{"compound": "VMoS3Se", "space_group": "Cm", "method": "HSE06+D3(BJ)", "calculated energy band gap [eV]": 0.00}